PBE predicts that Y4Pt3 (space group I-43d) has a formation energy of -1.1 eV per atom.

HSE06 gives K2 N2 Si1 (space group Ibam) a cell volume per atom of 17 Å^3/atom.